Ga4Bi3Sb [P-43m, cubic] | PET-MAD-S 1.6 (machine-learned potential) | E_mix (ref. GaSb and GaBi, both F-43m) 7.201 meV per atom